Calculated properties

## ordered Ta0.25Nb0.75As0.5P0.5 in Cm, monoclinic, +0.75% equibiaxial strain in (001)
r2SCAN results
maximum distance from P to its first-shell neighbors: 2.570 Å
strain along the (001) plane normal: -0.652 %

## Al5As2GaP4 in Cm, monoclinic, -2% equibiaxial strain in (001)
r2SCAN results
maximum distance from P to its first-shell neighbors: 2.377 Å
strain along the (001) plane normal: 1.527 %

## F3P in Ama2, orthorhombic, pressure: 4 GPa
HSE06+D3 results
maximum distance from P to its first-shell neighbors: 1.580 Å
ΔV/V: -23.83 %

## In4AlPAs4 in Cm, -1% biaxial strain in the (001) plane
r2SCAN results
maximum distance from P to its first-shell neighbors: 2.571 Å
strain along the (001) plane normal: 0.887 %

## BaO8P2Se in C2/m, monoclinic, -1.5% equibiaxial strain in (001)
HSE06 results
maximum distance from P to its first-shell neighbors: 1.551 Å
strain along the (001) plane normal: 0.972 %

## CH7P7O4 in Pc, monoclinic, -1% equibiaxial strain in (100)
HSE06+D3 results
maximum distance from P to its first-shell neighbors: 2.268 Å
strain along the (100) plane normal: 0.420 %

## GaAl4BP6 in Cm, +3% uniaxial strain along [010]
r2SCAN results
maximum distance from P to its first-shell neighbors: 2.427 Å
average strain perpendicular to the loading direction: -0.631 %

## C10H22MnN4O16P4 in P-1, triclinic, pressure: 7.5 GPa
r2SCAN+rVV10 results
maximum distance from P to its first-shell neighbors: 1.572 Å
ΔV/V: -16.58 %

## AgPS in Pnma, orthorhombic, pressure: 1.5 GPa
HSE06 results
maximum distance from P to its first-shell neighbors: 2.421 Å
ΔV/V: -2.470 %

## AsPPo3 in P2/c, monoclinic, +1.5% equibiaxial strain in (100)
r2SCAN+D3(BJ) results
maximum distance from P to its first-shell neighbors: 3.224 Å

## ordered LaCuAs0.75P0.25 in Imm2, orthorhombic
r2SCAN results
maximum distance from P to its first-shell neighbors: 2.336 Å

## Ga5PAs4 in Imm2, +1.5% biaxial strain in the (001) plane
r2SCAN results
maximum distance from P to its first-shell neighbors: 2.409 Å
strain along the (001) plane normal: -1.304 %